Formula, Case, Method, Remark, per-cell infrared absorption intensity for light polarized normal to the surface [km/mol]
(101)-oriented alpha-cristobalite SiO₂ with 4.9 Q3 Si-OH surface sites per nm², "band of the bend of CH bonded to two C and Ru (the 5th highest in wavenumber of 6 such; 2 modes per cell) at the reacting site before the step O-Ru(C5H5)(CO)2* + H2O → O-Ru(OH)(CO)2* + CpH (earlier: RuCpEt(CO)2 binds at O-H and loses Et as C2H6), 1.6 nm² cell", rev-vdW-DF2, not checked against measurements, 3.0